DFT results

| crystal | system | functional | remark | Bader charge of Zr (ground state) [e] | Bader charge of Zr (with the core hole, counting its charge) [e] | range of the initial-state Zr 3d5/2 shifts over the like atoms (highest less lowest) [eV] |
|---|---|---|---|---|---|---|
| hydroxylated monoclinic ZrO2(-111) surface (4.5 bridging OH/nm²) | surface Zr atom (bonded to 6 O, and to S of the adsorbate; 1.8 Å below the adsorbate-free surface's top heavy atom; one of 2 alike) beside reacted H2S (split into SH (on Zr) and H (on O)), adsorption density 0.75 nm⁻² | r2SCAN on r2SCAN+rVV10 geometries | other products may be lower | 2.59 | 2.60 | 0.35 |